DFT results

[DFT-HSE06] orthorhombic Hg₂ZnSTe₂ (space group Imm2), (010) facet, 8.8-Å-thick slab: electron affinity χ = 4.0 eV
[DFT-PBE] PbSbO2Br (space group I4mm), (100) surface, 5.9 Å film: electron affinity χ = 4.1 eV
[DFT-r2SCAN] trigonal CaCd₂P₂ (space group P-3m1), (11-20) facet, 4.3-Å-thick slab: electron affinity χ = 3.3 eV
[DFT (LDA)] orthorhombic MgGeN₂ (space group Pna2₁), (010) facet, 16.6-Å-thick slab: electron affinity χ = 3.7 eV